1. substitutional Sc impurity at a lattice site 2.1 Å beneath the (110) surface of Mo: BEEF-vdW on rescaled rev-vdW-DF2 geometries (remark: the same calculation in rev-vdW-DF2 missed its lab check on pure metals) substitutional energy of Sc at the Mo site (μ_Sc and μ_Mo from the pure solids) -0.12 eV, ΔE$_{seg}$ (this site minus the equivalent site at 4.4 Å depth) 0.08 eV
2. orthorhombic Hf0.5Zr0.5O2 between TiN(111) electrodes, O atom (bonded to 2 Ti at 2.12 to 2.32 Å and 2 Zr at 2.13 to 2.17 Å; 2.9 Å from the defect's centre; 1.6 Å into the orthorhombic Hf0.5Zr0.5O2 from the electrode's outer plane that the polarization points towards) at Al on Ti's site (in the electrode's outer plane that the polarization points towards) in a stack: PBEsol ΔSCF on r2SCAN geometries (remark: atoms' shifts narrowly missed their lab check; one small model of the interface; includes a wider rearrangement of the stack; atoms move off their sites; the stack's own moments are left out; the oxide's binding energies are probably too high) O 1s CEBE (zero at E$_F$, scale calibrated to one measured line) 531.07 eV
3. monoclinic Ga$_2$O$_3$, complex formed by a missing O atom and a missing O atom, charge state 0, at the O site coordinated by 3 Ga at 1.84–1.94 Å: r²SCAN (remark: such values missed their lab check) initial-state O 1s core-level shift (CLS) in binding energy vs. pristine bulk, mean over 4 atoms 2.4 Å from the defect centre 0.04 eV, initial-state O 1s core-level shift (CLS) in binding energy vs. pristine bulk, mean over 4 atoms 3.8 Å from the defect centre 0.17 eV, initial-state O 1s core-level shift (CLS) in binding energy vs. pristine bulk, mean over 4 atoms 4.0 Å from the defect centre -0.24 eV, initial-state O 1s core-level shift (CLS) in binding energy vs. pristine bulk, mean over 2 atoms 4.2 Å from the defect centre 0.12 eV
4. 4-formula-unit perovskite SrTiO$_3$ cell containing 2 Na in place of Sr and 1 vacant O site, T = 0 K, single domain, strain fixed at the zero-stress geometry, most favorable configuration found, SG Cm, pseudocubic a ≤ b ≤ c: r2SCAN+rVV10 with PBEsol's Born charges and ε∞ (remark: this method missed its lab check; omits the quantum motion that keeps real SrTiO3 non-polar) a-axis relative permittivity between −1 and +1 MV/cm 43.0, P$_a$(1 MV/cm) − P$_a$(0) 3.72 μC cm⁻², energy storage density (ESD) for a field of 1 MV/cm parallel to a 1.82 J/cm³
5. CoSi [P2$_1$3], (210)-oriented surface, outer planes as cut: CoSi/Co/Si/CoSi at depths of 0.0/0.2/0.3/0.4 Å: RPBE//rev-vdW-DF2 (remark: not checked against measurements) γ$_{surf}$ 1.82 J m⁻²
6. substitutional N on the O site in amorphous Ga-Zn-O (Ga:Zn = 5:1), O site originally coordinated by three Ga at 1.83, 1.86 and 1.93 Å, Fermi level at the CBM, relative to ½N$_2$ and ½O$_2$: DD-PBE0 (remark: a learned potential made the glass; not checked against measurements, and a related check on crystals missed; one site in one model; includes a lasting rearrangement of the glass) energy of formation for charge state -1 2.50 eV
7. Si–O bond cleavage in SiF$_3$-OAs(OH)$_2$ (a cluster model of As-doped oxide) by HF$_2$⁻ in aqueous solution, plus 3 explicit H2O, etchant conc. 1 M, proceeding associatively: ωB97M-V/SMD//B3LYP-D4 (remark: this method missed its lab check) Int3 adduct free energy vs. free reactants (25 °C) -22.4 kJ/mol, Gibbs energy of the fourth transition state relative to the separated reactants (Si-F forms and H transfer, 25 °C) 0.3 kJ/mol, Gibbs free energy of the fourth intermediate (adduct) relative to the separated reactants at 25 °C -24.3 kJ/mol, relative Gibbs energy of intermediate 5 (adduct, 25 °C, separated reactants = 0) -47.4 kJ/mol, ΔG(isolated reactants → TS6) at 25 °C with the Si-O bond breaking in TS6 -25.8 kJ/mol, ΔG(separated reactants → product complex) at 25 °C -53.0 kJ/mol
8. gas-phase reaction GaCl(OiPr)2 → GaCl(OiPr) + OiPr: a collision-limit estimate on ωB97M-V//PBE0-D3(BJ) (remark: not checked against measurements) common logarithm of an upper bound on the high-pressure-limit rate constant in s⁻¹ at 200 °C -20.4, common logarithm of an upper bound on the high-pressure-limit rate constant in s⁻¹ at 300 °C -13.3, common logarithm of an upper bound on the high-pressure-limit rate constant in s⁻¹ at 400 °C -8.4
9. wurtzite InN [P63mc], Mg on In's site, charge -1, no free-carrier scattering, 1e20 defects/cm³, averaged over directions: HSE06 (partly with r2SCAN force constants) + T-matrix and Boltzmann transport (remark: the same calculation in r2SCAN missed its lab check on dopants that give free carriers) lattice thermal conductivity at 300 K with defect scattering from the mass difference only 77.8 W/mK
10. an isolated pair of neutral Cr and Au atoms, lowest electronic state found, head-on collision, by centre-of-mass energy: scalar-relativistic PBE0 (remark: not checked against measurements) apsis of the collision at 1 eV 1.909 Å, apsis of the collision at 3 eV 1.805 Å, apsis of the collision at 10 eV 1.608 Å, apsis of the collision at 30 eV 1.376 Å, apsis of the collision at 100 eV 1.098 Å, apsis of the collision at 300 eV 0.867 Å
11. tetragonal P42/nmc ZrO$_2$ with La substituting 18.8% of the cation sites and charge-compensating vacancies on 4.69% of the O sites, unstressed, disorder represented by a single Zr$_{26}$La$_6$O$_{61}$ quasirandom cell: r2SCAN+rVV10 (remark: this method missed its lab check; the tetragonal cell is distorted, and is tetragonal only on average; nearer to cubic than to tetragonal) average clamped static dielectric constant 31.4, minimum principal value of the static relative permittivity tensor at fixed strain 27.6, intermediate principal value of the clamped static dielectric tensor 29.9, ε$_{max}$^S (static, largest principal value) 36.9
12. Fe_4 cluster on 1L-MoS$_2$, lowest-lying isomer found, unreacted with the support: HSE06+D3(BJ)//r2SCAN+rVV10 (remark: the same calculation in r2SCAN+rVV10 missed its lab check; rests on an intact structure that is metastable against reacting with the surface) fragmentation energy, N → 2 + 2 atoms, both fragments adsorbed 1.64 eV
13. amorphous SiO2 with 4.1 OH per nm², reaction [C4H9O3P]H* + HfCp(NMe2)3 → [C4H9O3P]Hf(C5H5)(NMe2)2* + HNMe2 (HfCp(NMe2)3 = (cyclopentadienyl)tris(dimethylamido)hafnium) at a full inhibitor layer of butylphosphonic acid (bound by BuPO3H2 + OH* → PC4H10O3* + H2O; 3.4 per nm²), 1.45 nm² cell, gas at 10 Pa: transition-state theory on rev-vdW-DF2//r2SCAN+rVV10 (remark: not checked against measurements; from a constrained structure, not a true saddle; one patch of a glass that a learned potential made; the slab has a lower form; the top may be a constrained point on the way into the layer; with estimated vibrations) activation energy for reaction out of the adsorbed state from the Arrhenius equation at 250 °C 0.60 eV, log10[k(250 °C)/s⁻¹] for the adsorbed precursor state reacting 4.4, base-10 logarithm of the reverse rate coefficient in s⁻¹ at 250 °C -1.3, log10 of the reactive uptake coefficient at 250 °C -9.7
14. Si, complex formed by C at a substitutional site and Te at a substitutional site, charge +1, C3v symmetry, local vibrational mode: the only one, 2-fold degenerate: r²SCAN proportion of the vibrational mode's kinetic energy localised on the carbon of the defect 0.80, kinetic energy fraction of the mode localised on the largest contributor of the 3 Si neighbours at 1.92 Å from the defect C 0.07, fraction of the mode's kinetic energy on a Si atom 1.92 Å from the defect's C atom (2nd largest fraction among 3 such atoms) 0.07, 3rd largest fractional contribution to the mode kinetic energy among the 3 Si neighbors 1.92 Å away from the C of the defect 0.06
15. electron-attachment-induced fragmentation of vapor-phase RhOBr$_2$ into RhOBr⁻ and neutral Br: r2SCAN-D4//ωB97X-D3(BJ) (remark: not checked against measurements) thermochemical threshold at 0 K 0.01 eV
16. TiCl$_4$ adsorbate on a clean Cu$_2$O(111) substrate, associative (non-dissociative) adsorption at 0.81 nm⁻²: RPBE-D3//r2SCAN+rVV10 (remark: not checked against measurements; distant slab atoms move, so it may depend on the cell's size; the surface is metastable, as it has a lower form) E$_{ads}$ (negative for stable adsorption) -2.66 eV
17. molecular H$_2$ trapped interstitially in an amorphous In/Ga/Zn oxide, In:Ga:Zn = 2:1:1, averaged over void-adjacent sites: HSE06 (relaxed in HSE06) (remark: a learned potential made the glass; not checked against measurements) lowest one-step dissociation barrier of H$_2$ to M–H and O–H (charge 0) 0.53 eV, lowest single-hop diffusion barrier for H$_2$ (q = 0) 0.97 eV
18. a-InGaZnO (In:Ga:Zn = 1:1:4), O atom (neighbours In at 2.15 Å (which has 6 O), In at 2.19 Å (6 O), In at 2.36 Å (6 O), Zn at 2.39 Å (5 O)), melt-quench model no. 4, without defects: LAK ΔSCF on r2SCAN geometries (remark: not checked against measurements; a learned potential made the glass) O 1s binding energy relative to the average for oxygen in the defect-free film -0.17 eV
19. polar orthorhombic (Pca21) ZrO2 with Ba on 9.38% of the cation sites and compensating vacancies on 4.69% of the O sites, stress-free, one quasi-random Zr29Ba3O61 cell: r2SCAN+rVV10 (remark: the polar phase is strongly distorted) volume/cation 35.13 Å^3, average polar anion displacement relative to the fluorite structure 0.196 Å
20. gas-phase dissociation GaBr3(PMe3) → GaBr3 + PMe3: r2SCAN-D4//ωB97X-D3(BJ) (remark: not checked against measurements) bond dissociation energy (BDE) at 0 K 1.59 eV
21. substitutional Mo on Al sites at the Σ5 (210)[001] STGB in L1₂ Al$_3$Sc, 0.89 at/nm² of solute: r²SCAN (remark: not checked against measurements) segregation energy from the same sort of site in bulk Al$_3$Sc (negative if bound) at the most stable site -0.85 eV
22. gas-phase ion-pair formation e⁻ + LaMe2 → LaMe⁺ + CH3⁻ + e⁻: PBE0-D3(BJ)//ωB97X-D3(BJ) (remark: not checked against measurements) thermochemical threshold at 0 K 7.98 eV
23. Nb(110) with 0.8 F/nm² on the terrace, etch step *NbF4 + *F → NbF5(g) (the Nb is an adatom, and takes F from the terrace), 1.23 nm² surface cell: r2SCAN+rVV10 (remark: not checked against measurements; a higher saddle may lie on the way; other bonds change too) barrier height 1.17 eV, reverse activation barrier relative to the adsorbed products 0.89 eV, max_(i<j) (E$_j$ − E$_i$) along the reaction path, including desorption 4.11 eV
24. freestanding (010)-oriented monoclinic Hf$_{0.5}$Zr$_{0.5}$O$_2$ (P21/c) thin film with a thickness of 2 cation layers, alternating Hf and Zr planes, bare surfaces: r2SCAN+rVV10 (remark: not checked against measurements; it may have no barrier to the lower form; only metastable; the k-mesh can miss a band edge) depth of the valence band maximum below the higher of the two surface vacuum levels 7.53 eV, ionization energy (IE) on the side with the lower vacuum energy 7.27 eV, electron affinity (EA) at the higher-vacuum-level face 3.89 eV, χ (surface with lower E$_{vac}$) 3.63 eV, theoretical band gap (counting any surface states) 3.64 eV
25. gaseous Sn(iPr)(NMe2)3, name: tris(dimethylamido)(isopropyl)tin: binary-encounter-Bethe (BEB) theory on Hartree-Fock orbitals with an ωB97M-V threshold (remark: not checked against measurements) total electron-impact ionization cross section at the peak 35.5 Å², position of the maximum in the electron ionisation cross-section 74 eV
26. gaseous RhI3⁻, quartet, anion of: rhodium triiodide: ωB97X-D3(BJ) (remark: a ground state's spin is unsure) Hirshfeld charge q(Rh) 0.22 e, Hirshfeld charge on each I atom -0.41 e, Hirshfeld spin population ρ$_{spin}$(Rh) 2.24, per-atom I Hirshfeld spin population 0.25
27. Na on free-standing graphene with a quadruple vacancy formed by removing one C and its three nearest neighbours, where the atom settles on the sheet: r2SCAN+rVV10 Q$_B$(Na) 0.91 e, Hirshfeld spin population of Na, N↑ − N↓ 0.00 Bohr magnetons, total spin magnetic moment 0 Bohr magnetons, r$_{min}$(Na–C) 2.67 Å
28. SrTiO$_3$ with the perovskite structure, (110) film clamped to the lattice of LaNiO3, space group Imm2, pseudocubic axes a ≤ b, single domain at 0 K and fixed strain: GGA-PBEsol (remark: the same calculation in r2SCAN+rVV10 missed its lab check; functionals disagree on whether it's polar; seems to include a switch that may be irreversible; the cell is polar, so this may be a frozen ferroelectric's response; omits the quantum motion that keeps real SrTiO3 non-polar) ΔD/(ε$_0$ ΔE) normal to the film between E = ±1 MV/cm 270, polarisation response to a 1 MV/cm field normal to the film, in the less polarisable sense 11.40 μC cm⁻², ESD (1 MV/cm, field normal to film, stiffer sense) 4.58 J/cm³
29. W(110) clean surface, reaction N2H4 → NH2* + NH2* (dissociative adsorption), 1.13 nm² surface cell: rev-vdW-DF2//r2SCAN+rVV10 (remark: not checked against measurements) adsorption energy before reaction (negative if bound) -1.84 eV, energy of reaction, from isolated reactants to product -4.02 eV, reaction energy for the lowest-energy site found, from separated reactants to product -4.58 eV
30. MgO, interstitial N atom, in the most stable geometry along its diffusion pathway: GGA-PBEsol (remark: a rival form or path lies close; not checked against measurements) minimum principal component of the elastic dipole tensor, charge state -1, Fermi level at the valence band maximum (positive for expansion) 10.2 eV, intermediate principal value of the elastic dipole tensor (positive = expansive) for charge state -1, Fermi level at the VBM 21.0 eV, P$_1$ in the -1 charge state for E$_F$ = E$_v$ (elastic dipole principal values ordered P$_1$ ≥ P$_2$ ≥ P$_3$, positive for dilatation of the crystal) 21.2 eV
31. reaction SiCl2I* → SiClI* + Cl* on Si-terminated ZrSi2(021) (axes c < a < b): RPBE//rev-vdW-DF2 (remark: the barrier may be too low, as DFT didn't follow the whole path) forward activation barrier from the adsorbed reactant 0.38 eV
32. gaseous triethoxyarsine (As(OEt)3), O atom (bonded to C and As; one of 3 alike), single molecule in vacuum: HSE06 ΔSCF on r2SCAN+rVV10 geometries (remark: its lab check passed, but lacked some of these elements) vacuum-referenced O 1s core-level binding energy calibrated against one experimental peak 537.32 eV, O 1s binding energy shift relative to O bonded to 2 H in gas-phase H$_2$O -2.58 eV